| Formula | System | Theory | Remark | Shortest C(adsorbate)-W(surface) bond length [Å] |
|---|---|---|---|---|
| CO adsorbate on a bare (001)-oriented slab of β-Mo2N-structured tetragonal W2N | non-dissociative adsorption, θ = 0.68 nm⁻² | rev-vdW-DF2 | the surface is metastable, as it has a lower form | 2.02 |